Simulation summary

compound	symmetry	method	calculated band gap [eV]
monoclinic Ca3Cu2Si4O14	C2/c, monoclinic	DFT-HSE06	2.33
rhombohedral Ag6SbBr12	R-3, rhombohedral	r2SCAN+rVV10	0.00
Sc(SeO3)Br	Pnma	DFT-HSE06	4.82
LaNi4P3	P4/mmm	DFT-r2SCAN	0.00